| formula | symmetry | system | method | remark | E_surf [J m⁻²] |
|---|---|---|---|---|---|
| AuCuF6 | P21/c, No. 14 | (0 1 0) facet, 13.8 Å thick layer | PBEsol | - | 0.51 |
| AuAsTe | Pnma, No. 62 | (0 1 0) facet, 9.0 Å thick layer | SevenNet-l3i5 (machine-learned potential) | - | 0.08 |
| ZrAg4 | I4/m, No. 87 | (1 1 0) facet, 13.9 Å thick layer | MACE-MPA-0 (machine-learned potential) | - | 0.96 |
| Rb2TeSe2 | Cmc21, No. 36 | (1 1 0) facet, 19.0 Å thick layer | PBEsol | - | 0.23 |
| Zr3Nb2N5 | C2/m, No. 12 | (1 0 0) facet, 18.4 Å thick layer | PET-OMat-S (machine-learned potential) | - | 2.14 |
| PtAl4Si | R-3m, No. 166 | (10-10) facet, 3.7 Å thick layer | MACE-MPA-0 (machine-learned potential) | - | 1.24 |
| WNi3Zn2 | P4/mmm, No. 123 | (1 1 0) facet, 7.5 Å thick layer | r²SCAN-L | doubtful: it includes the strain energy of another functional's geometry | 2.10 |
| Mo2RuTe4 | P-1, No. 2 | (0 0 1) facet, 14.1 Å thick layer | LDA | doubtful: it includes the strain energy of another functional's geometry | 0.36 |
| Ag4SnSb | P4/mmm, No. 123 | (1 0 1) facet, 13.6 Å thick layer | HSE06 | doubtful: it includes the strain energy of another functional's geometry | 0.58 |
| YScNi2Zn | Imm2 | (010) surface, 10.4 Å film | SOGGA | doubtful: it includes the strain energy of another functional's geometry | 1.74 |
| TaNbW2 | Fm-3m, No. 225 | (1 1 0) facet, 4.5 Å thick layer | r²SCAN+SOC | - | 3.03 |
| Zr2Al3 | Fdd2, No. 43 | (1 0 0) facet, 11.9 Å thick layer | LDA | doubtful: it includes the strain energy of another functional's geometry | 2.00 |
| BaBe2N2 | I4/mcm, No. 140 | (1 0 1) facet, 4.7 Å thick layer | PBEsol | - | 0.89 |
| MgCd2Se3 | C2/m, No. 12 | (1 0 0) facet, 11.8 Å thick layer | HSE06 | - | 0.54 |
| Hf3TiP4 | P3m1, No. 156 | (11-20) facet, 9.0 Å thick layer | r2SCAN | - | 1.82 |
| LaRuAsO | P4/nmm, No. 129 | (1 0 0) facet, 4.1 Å thick layer | r2SCAN | - | 1.35 |
| BaHfSe3 | Cmcm | (010) surface, 10.7 Å film | optB88-vdW | doubtful: it includes the strain energy of another functional's geometry | 0.38 |
| HfRhAl | Pnma | (001) surface, 11.2 Å film | rev-vdW-DF2 | doubtful: it includes the strain energy of another functional's geometry | 2.12 |
| Ta3Nb4Mn | P4/mmm, No. 123 | (1 1 0) facet, 11.3 Å thick layer | r²SCAN+rVV10 | - | 2.72 |
| Pd8SnSb2 | C2/m, No. 12 | (1 1 0) facet, 7.8 Å thick layer | PBEsol | - | 1.43 |
| HfZrCN | P3m1 | (11-20) surface, 6.4 Å film | PET-OMat-S (machine-learned potential) | - | 2.31 |
| W5Ag2 | C2/m, No. 12 | (1 1 0) facet, 8.7 Å thick layer | r2SCAN | - | 2.79 |
| Ti5Ir6Zn | Immm, No. 71 | (0 0 1) facet, 12.3 Å thick layer | HSE06 | doubtful: it includes the strain energy of another functional's geometry | 2.72 |
| YAuSi | P-62m | (10-10) surface, 6.0 Å film | HSE06 | doubtful: it includes the strain energy of another functional's geometry | 1.64 |
| MgGa2 | I4/mmm, No. 139 | (1 1 0) facet, 10.7 Å thick layer | PBEsol | - | 0.65 |
| ScInAl2N4 | P3m1, No. 156 | (11-20) facet, 8.3 Å thick layer | LDA | doubtful: it includes the strain energy of another functional's geometry | 1.65 |
| scheelite-type barium tungstate | - | (0 0 1) facet, 9.4 Å thick layer | r2SCAN | - | 0.45 |
| CuIrS2 | C2/m, No. 12 | (1 0 0) facet, 11.7 Å thick layer | BLYP | doubtful: it includes the strain energy of another functional's geometry | 0.71 |
| KNO2 (potassium nitrite) | P21/c, No. 14 | (0 0 1) facet, 6.7 Å thick layer | HSE06 | - | 0.10 |
| Al4PAs2Sb | I-42m, No. 121 | (1 0 0) facet, 5.7 Å thick layer | LDA | doubtful: it includes the strain energy of another functional's geometry | 0.57 |
| Sr2SbBr | I41/amd, No. 141 | (1 0 1) facet, 11.6 Å thick layer | r²SCAN+D4+SOC | - | 0.47 |
| CeNi2P2 | I4/mmm, No. 139 | (1 0 0) facet, 5.8 Å thick layer | PBEsol+SOC | - | 1.75 |